Task: estimate the r2SCAN+rVV10 result for (benzene)(1,3-cyclohexadiene)ruthenium adsorbed on a full inhibitor layer of bis(dimethylamino)dimethylsilane (bound by SiMe2(NMe2)2 → SiC6H17N2* + ½ H2; 1.9 per nm²) on clean Ru(0001) (surface cell area 1.57 nm²).
Answer: closest C···H contact, C of the molecule to H of an inhibitor 2.51 Å, Ru height of the precursor above the pristine layer's top heavy atom 1.6 Å and net charge of the adsorbed molecule by Bader charge analysis -0.01 e

Q: What does r2SCAN+rVV10 give for tetrakis(dimethylamido)hafnium adsorbed on a full inhibitor layer of butanethiol (bound by BuSH → C4H9S* + ½ H2; 6.1 per nm²), less one molecule per cell, on clean Cu(111) (surface cell area 1.48 nm²)?
A: The closest C···H contact, C of the molecule to H of an inhibitor is 2.66 Å, the Hf height of the precursor above the pristine layer's top heavy atom is 2.7 Å and the net charge of the adsorbed molecule by Bader charge analysis is 0.01 e.